Computed values

According to rev-vdW-DF2//r2SCAN+rVV10, the reaction [C6H6N]* + Mo(PhEt)2 → [C6H6N]Mo(PhEt)* + PhEt (Mo(PhEt)2 = bis(ethylbenzene)molybdenum) at a full inhibitor layer of aniline (bound by aniline → C6H6N* + ½ H2; 4.5 per nm²) on clean TiN(100) (1.78 nm² cell) (remark: not checked against measurements; from a constrained structure, not a true saddle) has an activation barrier from the adsorbed state of 6.41 eV.
At the HSE06-D3(BJ)//r2SCAN+rVV10 level, the reaction SiPh(OMe)3 → SiPh(OMe)2* + OMe* (SiPh(OMe)3 = trimethoxy(phenyl)silane) on non-crystalline HfO$_2$ with 6.7 surface OH groups per square nanometer (1.19 nm² cell) (remark: r2SCAN+rVV10 missed its lab check on barriers; a lower path may exist; a proton moves first, over the path's highest saddle; includes a surface proton's move; one patch of a glass that a learned potential made; other bonds change too) shows an activation barrier from the adsorbed state of 0.07 eV.
At the HSE06-D3(BJ)//r2SCAN+rVV10 with a ωB97M-V cluster correction level, the etch step (*O)3Si(NH2) + HF(g) → (*O)2SiF(NH2) + *OH (HF breaking the Si-O back bond) on α-cristobalite SiO2(101) with 4.9 single silanols per nm² (1.63 nm² cell) (remark: r2SCAN+rVV10 missed its lab check on barriers; a higher saddle may lie on the way) shows an activation energy from the adsorbed state of 1.47 eV, an E(TS) − E(separated reactants) of 0.74 eV and an E$_a$,rev of 0.45 eV.
According to rev-vdW-DF2//r2SCAN+rVV10, the etch step Cl2(g) → Cl (on the site's neighbour Ge and the site's own Ge) + Cl (on the site's own Ge), with the surface's Ge-Ge parted (the first reaction of Cl2 near the Ge-Si back bond of (*Ge)(*Si)GeCl2; once the site has reacted with 1 Cl2) on Cl-covered Si$_{0.5}$Ge$_{0.5}$(100) surface (2×1, 1 Cl on each dimer atom) (at a site with one Ge that starts bonded to Cl at 2.18, Cl at 2.27, Si at 2.44 and Ge at 2.52 Å, 1.22 nm² cell) (remark: r2SCAN+rVV10 missed its lab check on barriers; another bond may react more easily; includes the strain of a crowded layer; one random arrangement of the alloy) has an activation energy from the adsorbed state of 0.47 eV, an E(TS) − E(separated reactants) of 0.25 eV, an E$_a$,rev of 1.94 eV and an overall E$_a$ (max. rise from any state to a later state) of 0.47 eV.
At the rev-vdW-DF2//r2SCAN+rVV10 level, the etch step F(g) → F (on its neighbour Si), with the surface's Si-Si parted (the first reaction of F• near the Si-Si back bond of (*Si)2SiCl2; once the site has reacted with 1 Cl2) on Si(111) with a full layer of Cl, one on each top Si atom (1.15 nm² cell) (remark: r2SCAN+rVV10 missed its lab check on barriers; a barrierless path may exist; an adsorbed atom starts beneath the surface; another bond may react more easily; includes the strain of a crowded layer; its electronic state is in doubt; semilocal DFT tends to lower or remove radicals' barriers; the etchant has already bound at the start; the saddle may be that of another motion) shows an energy barrier from the start of the reaction path of 0.50 eV and an energy of the transition state relative to the isolated reactants of -2.70 eV.
At the optB88-vdW//r2SCAN+rVV10 level, the reaction C4H7O2* + H* → C3H8 + CO2* at a full inhibitor layer of butanoic acid (bound by nPrCOOH + OH* → C4H7O2* + H2O; 4.5 per nm²) on amorphous Al2O3 with 7.2 OH per nm² (1.11 nm² cell) (remark: r2SCAN+rVV10 missed its lab check on layers' densities and losses; one patch of a glass that a learned potential made; the slab has a lower form) shows a barrier height of 2.46 eV.
At the rev-vdW-DF2//r2SCAN+rVV10 level, the reaction Mo(C6H6)2 → C12H11Mo* + H* (by C-H scission) at a full inhibitor layer of acetic acid (bound by AcOH → C2H3O* + O* + ½ H2; 3.9 per nm²) on clean (110) surface of molybdenum (1.54 nm² cell) (remark: not checked against measurements; the top may be a constrained point on the way into the layer) shows an activation barrier from the adsorbed state of 2.63 eV.
According to r2SCAN+rVV10, the reaction N-H* + SiHCl3 → N-SiCl3* + H2 (first ligand exchange) on β-Si$_3$N$_4$(0001) with respective NH$_2$ and NH surface densities of 6.0 and 6.0 nm⁻² (1.50 nm² cell) (remark: this method missed its lab check on barriers) has an activation energy from the adsorbed state of 1.28 eV, a ΔE‡ relative to separated reactants of 0.63 eV, a reverse activation energy relative to the adsorbed products of 1.81 eV and an overall barrier height including desorption, max(E$_j$ − E$_i$) over all states i and later states j of 1.28 eV.
At the ωB97M-V//r2SCAN+rVV10 level, the reaction NH3(g) + CH3* → NH2* + CH4(g) (exchange with a surface group; the molecule's H atom bonds to the surface group's C atom, and the rest of the molecule stays on the surface) at a surface Ga atom on (0001)-oriented GaN with an otherwise H-terminated surface and one Al in place of the nearest top atom of the same kind that is not bound to the reacting site (H on three top atoms in four, a neighbouring Ga bears H, 1.05 nm² cell) (remark: not checked against measurements) shows an activation energy from the adsorbed state of 1.71 eV, an apparent activation energy (TS relative to the separated reactants) of -0.32 eV and a reverse activation energy from the adsorbed products of 0.36 eV.
At the ωB97M-V//r2SCAN+rVV10 level, the reaction HfCl4 → HfCl3* + Cl* on amorphous MoO$_3$ slab with a surface OH density of 4.1 per nm², modeling the native oxide on molybdenum (1.46 nm² cell) (remark: r2SCAN+rVV10 missed its lab check on barriers; from a constrained structure, not a true saddle; one patch of a glass that a learned potential made) shows an activation barrier from the adsorbed state of 0.65 eV and an apparent barrier (transition state vs. separated reactants) of -0.46 eV.
According to RPBE//r2SCAN+rVV10, the etch step *AuF + *F → AuF2(g) (the Au is an adatom, and takes F from the terrace) on Au(111) with 7.7 F/nm² on the terrace (1.16 nm² cell) (remark: not checked against measurements; the initial surface has a lower form) has a barrier height of 0.02 eV.
According to r2SCAN+rVV10, the etch step CF4(g) → CF2 (on 1 O) + 2 F (each on 1 Ti) (CF4 breaking its C-F bond) on bare TiO$_2$-terminated tetragonal SrTiO$_3$(001) (1.21 nm² cell) (remark: not checked against measurements) has an activation energy from the adsorbed state of 2.03 eV, an energy of the transition state relative to the isolated reactants of 1.68 eV, a reverse reaction barrier of 3.86 eV and an effective barrier, defined as the largest rise from any state to a later state of 2.03 eV.
According to RPBE//r2SCAN+rVV10, the reaction Sn (second layer) + Ge (top layer) → Sn (top layer) + Ge (second layer) (direct exchange between the top two layers; the two bonded atoms swap places directly, with no adatom or vacancy to help) on hydrogen-terminated Ge(001)-2×1 surface (2.56 nm² cell) (remark: not checked against measurements) has a forward activation energy of 2.00 eV, an E$_a$,rev of 2.02 eV and an energetic span of the reaction path (largest rise from any state to a later one) of 2.15 eV.
According to r2SCAN+rVV10, the reaction AsH3(g) → AsH2* + H* (dissociative adsorption) at the two atoms of one dimer (bare Si and bare Si) on clean Si(001)-(2×1) surface with one As substituted just below the reaction site (2.36 nm² cell) (remark: this method missed its lab check on barriers) has an activation energy from the adsorbed state of 0.64 eV, an apparent activation energy (TS relative to the separated reactants) of -0.32 eV and an E$_a$,rev of 2.01 eV.
At the ωB97M-V//r2SCAN+rVV10 level, the reaction H2(g) + C2H5* → H* + C2H6(g) (exchange with a surface group; the molecule's H atom bonds to the surface group's C atom, and the rest of the molecule stays on the surface) at a surface Al atom on H-precovered AlN(0001), reaction site excepted (H on three top atoms in four, a neighbouring Al bears H, 1.00 nm² cell) (remark: not checked against measurements; the saddle covers only part of the step) shows an activation energy from the adsorbed state of 1.30 eV, an apparent activation energy (TS relative to the separated reactants) of 0.90 eV and a reverse activation energy from an intermediate of 1.46 eV.
At the RPBE//r2SCAN+rVV10 level, the reaction GeCl4(g) → GeCl3* + Cl* (dissociative adsorption; the two halves go to facing atoms of two dimer rows) at whichever two nearby dimer atoms give the lowest path (bare Ge and bare Ge) on clean Ge(001)-2×1 (2.56 nm² cell) (remark: r2SCAN+rVV10 missed its lab check on barriers; a barrierless path may exist) shows an activation energy from the adsorbed state of 0.18 eV, an apparent activation energy (TS relative to the separated reactants) of 0.47 eV, an E$_a$,rev of 1.51 eV and an energetic span of the reaction path (largest rise from any state to a later one) of 0.47 eV.
At the optB88-vdW//r2SCAN+rVV10 level, the reaction Ru(PhEt)(Et-chd·H)* + H2 → RuH(PhEt)* + Et-chd·H2 on O-Ru(PhEt)(Et-chd·H)* on a-TiO$_2$ (4.1 OH per nm²), formed by reaction of Ru(PhEt)(Et-chd) with O-H* (1.46 nm² cell) (remark: not checked against measurements; a higher saddle may lie on the way; a lower path may exist; one patch of a glass that a learned potential made; the precursor's own reaction is doubtful; the saddle may be that of another motion) shows an activation barrier from the adsorbed state of 1.18 eV and an apparent barrier (transition state vs. separated reactants) of 1.04 eV.